Calculations on a Si dangling bond (backed by three O) with added F near the interface of SiO2 on Si(001) (model 2) (2.6 Å into the amorphous SiO2 from interface 1) with r2SCAN meta-GGA (remark: one site in one model; the site was built around H, so may be tight; a lower structure may be missing; not checked against measurements) yield an energy gained by binding F, relative to interstitial F 5.4 Å into a-SiO₂, for E_F at the Si valence-band edge of 4.04 eV, an E_B for F relative to F_i 5.4 Å into a-SiO₂ (E_F at Si midgap, E_B > 0 bound) of 3.67 eV and a binding energy of F referenced to interstitial F (5.4 Å into the amorphous SiO₂), Fermi energy at the CBM of Si, positive = bound of 3.29 eV.